Computed values

When ordered CoI0.5Cl1.5 (#5) is calculated with r2SCAN, the largest atomic moment is 2.43 μB, the magnetisation is 0.00 T and the lead of parallel spins over the best other order is -35 meV per magnetic atom.
When Ta9W5Rh2 (I4/mmm) is calculated with PBE, the formation energy is -0.21 eV per atom.